DFT results

We ran r2SCAN+rVV10 on a bilayer of α-In2Se3 (fourfold side down) sliding from AbBcA BcCaB to AbBcA CaAbC stacking (sites labeled bottom to top, uppercase for anions and lowercase for cations) (remark: not checked against measurements; rough, as the gap is nearly or fully closed; a layer's own planes slip at some shifts, so it may keep its form only by symmetry) and found that its change in electrostatic potential difference across the slab (vacuum above minus vacuum below) is 2.0 mV, its switchable 2D polarization (half the absolute change in out-of-plane dipole moment per unit area) is 0.009 pC/m, its interlayer binding energy (in AbBcA BcCaB stacking) is 15.80 meV/Å² and its peak interlayer shear stress (out of AbBcA BcCaB stacking) is 338 MPa.
When Ca-Zr co-doped wurtzite AlN with 8.33% Ca and 8.33% Zr on the cation sites ((0001) film, in-plane biaxial strain -3%, a single quasi-random Al40Ca4Zr4N48 configuration) is calculated with DFT (PBEsol) (remark: not checked against measurements), the static dielectric constant in the c-plane, strain-clamped is 9.35 and the ε_∥(0) for E ∥ c at fixed strain is 11.32.
We ran optB88-vdW//r2SCAN+rVV10 on the reaction AlEt3 → AlEt2* + Et* (AlEt3 = triethylaluminium) on clean (111) surface of copper (cell footprint 0.88 nm²) (remark: r2SCAN+rVV10 missed its lab check on barriers; crowded by its periodic images) and found that its surface reaction barrier starting from the adsorbed state is 0.19 eV and its E_TS − E(separated reactants) is -0.91 eV.
We ran B2GP-PLYP-D3(BJ)//ωB97X-D3(BJ) on the vapor-phase elimination of atomic I from InHI to give InH (remark: not checked against measurements) and found that its bond dissociation energy at 0 K is 1.65 eV.
When an O atom (in C8H11O2Si; bonded to C and Si; one of 2 alike) of the adsorbed product of the step Si-H* + SiPh(OMe)3 → Si-SiPh(OMe)2* + MeOH on hydrogen-passivated Si(100)-2×1 surface with a single H on every dimer atom (surface coverage 0.85 nm⁻²) is calculated with HSE06 ΔSCF on r2SCAN+rVV10 geometries (remark: not checked against measurements; the product may have lower forms), the core-level O 1s binding-energy shift (relative to O bonded to C and Si in gaseous SiPh(OMe)3) is -1.07 eV.
When the 180° domain wall on (110) in polar orthorhombic (Pca21) Zr0.75Hf0.25O2 (a twin that exchanges a and b, by the operation (b,-a,-c), cations ordered with one Hf in each 12-atom cell) is calculated with DFT (PBEsol) (remark: not checked against measurements; the cell's two walls differ), the areal energy density of the domain wall is 488.3 mJ/m² and the barrier for the whole wall to move one step, with oxygen staying in its cation tetrahedron is 60.9 mJ/m².
When the bond scission of adsorbed CHOH that gives COH* and H* on ruthenium (0001) is calculated with rev-vdW-DF2 (remark: this method missed its lab check; the saddle is mainly another motion than the bond's breaking), the forward activation barrier from the adsorbed reactant is 0.18 eV.
We ran PBEsol ΔSCF on r2SCAN geometries on Bi on Ti's site in anatase TiO2 (I41/amd) (charge +1, atom: Ti with 6 O at 1.92 to 2.00 Å, 4.9 Å from the defect) (remark: such values missed their lab check, which had only other elements) and found that its Ti 2p binding energy shift with respect to the pristine bulk is 0.08 eV.
We ran RPBE//rev-vdW-DF2 on the reaction MoCp(CO)2(NO)(g) + 2 O3(g) → Mo(s) + 3 CO2(g) + HCN(g) + 3 CO(g) + 2 H2(g) (remark: this method missed its lab check, putting depositions too far uphill) and found that its ΔE_rxn (electronic) is -12.20 eV, its ΔG at 200 °C with each gas at 1 bar is -16.68 eV, its ΔG at 300 °C with each gas at 1 bar is -17.51 eV and its ΔG at 400 °C with each gas at 1 bar is -18.34 eV.
We ran r2SCAN+rVV10//rev-vdW-DF2 on an adsorbate layer of Al(CH3) on Al3Ti(110) with Al termination (1.4 nm² of surface per periodic cell) (remark: not checked against measurements) and found that its E_f per adsorbate at 0.7 nm⁻² (average, referenced to Al(s), CH4(g) and H2(g)) is 0.00 eV, its E_f per adsorbate at 2.9 nm⁻² (average, referenced to Al(s), CH4(g) and H2(g)) is 0.08 eV, its E_f per adsorbate at 4.3 nm⁻² (average, referenced to Al(s), CH4(g) and H2(g)) is 0.13 eV, its E_f per adsorbate at 5.7 nm⁻² (average, referenced to Al(s), CH4(g) and H2(g)) is 0.13 eV, its E_f per adsorbate at 8.6 nm⁻² (average, referenced to Al(s), CH4(g) and H2(g)) is 0.25 eV and its E_f per adsorbate at 10.0 nm⁻² (average, referenced to Al(s), CH4(g) and H2(g)) is 0.43 eV.
When an In atom (neighbours O at 2.10, 2.11, 2.12, 2.14 and 2.23 Å; nearest metal Ga at 2.94 Å; 2.54 Å from the defect) at an O vacancy (charge +1; the missing O was bonded to 2 In, 1 Ga and 1 Zn; nearest metals Ga at 1.7 Å, Zn at 2.0 Å, In at 2.5 Å, In at 2.9 Å and Ga at 3.2 Å) in InGaZnO4 (amorphous, low density, 5.53 g/cm³) is calculated with r2SCAN meta-GGA (remark: not checked against measurements; a learned potential made the glass; this method's Ga and In couplings were 30 to 70% too small in two measured radicals; the isotropic part lacks core polarization; this form is never the stable one in HSE06), the A_iso(¹¹⁵In) is 104 MHz, the smallest-magnitude principal value of the ¹¹⁵In hyperfine tensor is 95.0 MHz, the principal value of A(¹¹⁵In) with the second-largest magnitude is 96.0 MHz and the ¹¹⁵In A-tensor principal value (largest by absolute value) is 120 MHz.
When (La, Nb) co-doped monoclinic ZrO2 (P21/c) with 3.12% La and 3.12% Nb on the cation sites (σ = 0, single SQS configuration, Zr30LaNbO64) is calculated with HSE06 hybrid DFT (remark: not checked against measurements), the computed bandgap (counting any defect levels) is 4.62 eV.
We ran B3LYP-D4/C-PCM with no outer waters on [Cu(C6H6O7)(H2O)3](aq) (octahedral, doublet, ligand bound by 1 alcohol OH and 2 carboxyl O, protonated at carboxyl O and coordinated alcohol O; ligand, in any protonation state: citrate) and found that its shortest Cu–ligand bond distance among the carboxyl O donors is 1.959 angstrom, its maximum bond length d(Cu–O) to the ligand's carboxyl oxygen is 1.971 angstrom, its bond length from Cu to the ligand's alcohol OH is 2.341 Å, its distance from Cu to the nearest coordinated water oxygen is 2.051 angstrom and its longest Cu–OH2 bond length is 2.351 angstrom.
We ran HSE06 on r2SCAN+rVV10 geometries on wurtzite AlN with Dy on 33.3% of the cation sites (stress-free, one quasi-random Al32Dy16N48 cell, uniform polarization reversal through the layered hexagonal structure) (remark: 4f levels left out) and found that its computed bandgap (at the transition state) is 2.39 eV.
We ran RPBE on rescaled r2SCAN geometries on interstitial O in TiSi2 (Cmcm) (under 1 bar of O2, if no compound forms) (remark: not checked against measurements) and found that its log10 of the oxygen solubility (atoms per host atom) at 100 °C is -2.3, its log10 of the oxygen solubility (atoms per host atom) at 400 °C is -3.5 and its log10 of the oxygen solubility (atoms per host atom) at 800 °C is -4.0.
We ran PBE0-D3(BJ) on r2SCAN+rVV10 geometries on one Cl2 molecule in porous low-k organosilicate glass (SiCOH) with two methyl groups per three Si atoms (simulated as Si27C18O45H54) (in the limiting constriction of one cell, whose centre lies 2.77 Å from the nearest atom of the undistorted network, shortest contact 2.62 Å for Cl···H) (remark: not checked against measurements; the glass is a bond-switching model; for the intact gas, which may also react with the glass; a lower path may be missing; the top is approximate, as no saddle converged) and found that its activation energy for permeation, from the gas phase to the top of the easiest path through the glass is -0.25 eV and its percolation barrier for diffusion through the glass, measured from the deepest site is 0.17 eV.